Within DFT (r2SCAN), C-site P at the C core of the 90° Lomer dislocation in SiC (F-43m, no. 216) (Burgers vector 1/2⟨110⟩, line along ⟨110⟩, glide plane (001), core structure: 5/7 ring, one defect per 12.3 Å of line) (remark: this method missed its lab check in Si; the crystal between the cell's cores is strongly sheared) is found to have a defect–dislocation binding energy at EF = EV + 0.34 eV, positive for attraction of 1.39 eV and a defect–dislocation binding energy at EF = EV + 1.66 eV, positive for attraction of 1.39 eV.
Within dielectric-dependent r2SCAN hybrid on r2SCAN geometries, Te_Si at the 60° perfect dislocation in Si (Fd-3m, no. 227) (Burgers vector 1/2⟨110⟩, line along ⟨110⟩, glide plane (111), core structure: glide set, with a 5/7 ring and its core atoms paired along the line, one defect per 15.4 Å of line) (remark: the same calculation in r2SCAN missed its lab check) is found to have a segregation energy from the bulk (charge state +2) to the dislocation core (charge state +1), Fermi level at mid-gap, sign chosen so that positive means attraction of 0.94 eV.